DFT-HSE06 predicts that orthorhombic Y$_3$SbS$_2$ (#71) has a computed bandgap of 0.00 eV. r2SCAN+rVV10 predicts that TaOs2In (Fm-3m) has a volume of 16.0 Å^3/atom. rVV10 gives ZrTi2Se6 (R-3) (+1.5% biaxial strain in the (0001) plane) a computed bandgap of 0.00 eV. DFT-PBEsol gives orthorhombic lanthanum platinum silicide (La$_2$PtSi$_3$) (#25) a Γ-point frequency of the computational cell's topmost phonon branch of 409.7 1/cm. PBE0+SOC predicts that triclinic RbCdBiBr$_3$Cl$_3$ (#1) has a computed lowest direct bandgap of 4.140 eV. DFT-PBEsol gives tetragonal gallium aluminum antimonide (Ga$_2$AlSb$_3$) (#119) (+1.2% uniaxial strain parallel to [100]) (remark: without LO-TO splitting) a top zone-centre optical mode of 324 1/cm. r2SCAN+D3(BJ)+SOC gives monoclinic Cd$_3$In$_2$GaSb$_3$S$_3$ (#8) a computed bandgap of 0.00 eV. DFT-PBEsol gives Pt3SiGe4 (R3m) a ΔH$_f$ of -0.07 eV/atom. DFT-PBEsol gives tetragonal scandium zirconium tantalum silicide (ScZr$_4$TaSi$_4$) (#83) a resistivity ρ at 300 K of 51.4 uOhm cm. MN12-SX gives tetragonal Ga$_4$As$_2$BiP (#82) a computed bandgap of 0.61 eV. SevenNet-0 (machine-learned potential) gives orthorhombic Cd$_5$MgS$_4$Se$_2$ (#25) an incompressibility of 46 GPa. DFT-PBEsol predicts that Pt2NiGa (P4/mmm) has an elastic stiffness constant C$_{12}$ of 190.2 GPa, an elastic stiffness constant C$_{13}$ of 185.1 GPa, an elastic stiffness constant C$_{33}$ of 290.8 GPa, an elastic stiffness constant C$_{44}$ of 100.9 GPa, a largest atomic spin magnetic moment of 0.366 μ_B and a Hill-averaged Poisson ratio of 0.329. DFT-r2SCAN gives Cd2Zn2S3Te (R3m) (remark: without LO-TO splitting) a top zone-centre optical mode of 331 1/cm. r2SCAN+rVV10 predicts that monoclinic InAlSSe (#6) (remark: doubtful: it includes the strain energy of another functional's geometry) has a ΔH$_f$ of -0.79 eV/atom. PET-OMat-S (machine-learned potential) gives trigonal CaMoAsO$_6$ (#149) (remark: without LO-TO splitting) a top zone-centre optical mode of 721 1/cm. GFN1-xTB (tight binding) predicts that Sn2GeSi (P-4m2) (remark: without LO-TO splitting) has a top zone-centre optical mode of 339 1/cm. PBEsol+D3(BJ) gives BeCd2Te3 (P3m1) a volume of 28.7 Å^3/atom. optB88-vdW gives cubic Si$_4$GeC$_3$ (#215) (+1.6% biaxial strain parallel to (001), zero out-of-plane strain) (remark: doubtful: the result may have an error that comes from the set-up or the analysis; without LO-TO splitting) a top zone-centre optical mode of 645 1/cm. r2SCAN+rVV10 predicts that monoclinic lutetium indium oxide (Lu$_7$InO$_{12}$) (#6) has a volume of 11.8 Å^3/atom. HSEsol predicts that monoclinic hafnium vanadium iodide (HfVI$_6$) (#12) has a net spin moment of 0.00 Bohr magnetons per atom. PET-MAD-S 1.6 (machine-learned potential) predicts that trigonal Pb$_2$ZnSe$_2$Te (#164) has an elastic stiffness constant C$_{11}$ of 54.84 GPa, an elastic stiffness constant C$_{12}$ of 59.70 GPa, an elastic stiffness constant C$_{13}$ of 40.78 GPa, an elastic stiffness constant C$_{33}$ of 90.01 GPa and an elastic stiffness constant C$_{44}$ of 22.97 GPa. DFT (LDA) gives zincblende gallium arsenide (#216) a computed bandgap of 0.31 eV. Experimentally, GaAs (F-43m) has a band gap of 1.42 eV (298 K, direct). r2SCAN+D3(BJ) gives monoclinic K$_4$H$_2$ClBr (#10) (pressurized to 8 GPa) a lowest zone-center optical phonon frequency (negative if imaginary) of 30.34 1/cm, an ε$_∞$ (isotropic average) of 2.772 and a directionally averaged long-wavelength refractive index of 1.665. PET-OMAD-S (machine-learned potential) gives rhombohedral Ca$_2$BN$_2$Cl (#166) a lowest zone-center optical phonon frequency (negative if imaginary) of 69.56 1/cm, a mean κ$_{lat}$ (T = 300 K) of 7.057 W/(m·K), a lattice thermal conductivity perpendicular to the c axis at 300 K of 8.240 W/(m·K), a lattice thermal conductivity κ$_L$ along c at 300 K of 4.692 W/(m·K) and a direction-averaged lattice contribution to the thermal conductivity at 300 K with every element isotopically pure of 7.284 W/(m·K).